Calculated properties

With r2SCAN+rVV10, we obtain for the (01-13) surface plane of Mo12PtS24 [P3m1] (remark: may be polar) an E_surf of 1.2 J m⁻².
With r2SCAN meta-GGA, we obtain for a neutral missing tantalum atom (v_Ta) in tetragonal barium yttrium tantalate (Ta-rich) a ΔEf of 17.9 eV.
With r2SCAN meta-GGA, we obtain for Zr2Sc4CsN7 [R-3m] a bulk modulus B of 168 GPa.
With DD-r2SCANH with spin-orbit coupling, we obtain for W3V2O14 [P21/m] an Eg^dir − Eg (DD-r2SCANH) of 0.00 eV.
With r2SCAN meta-GGA, we obtain for the (1 0 2) surface plane of TaCuS3 [Pnma] an E_surf of 0.3 J m⁻².
Calculations on Sn3Ba9K2O4 [Cmmm] with r2SCAN+rVV10 yield a bulk modulus B of 37 GPa.
With r2SCAN meta-GGA, we obtain for Cu2Rb2TeS [Pmmn] a formation energy from the elements of -0.8 eV/atom.
Calculations on calcite-type strontium carbonate with r2SCAN+U yield a modulus of rigidity (G) of 22 GPa and a Young's modulus of elasticity of 59 GPa. Experimentally, SrCO3 (strontianite (aragonite type), Pnma) has a shear modulus of 32 GPa (single crystal, 298 K, from single-crystal stiffnesses, Brillouin spectroscopy).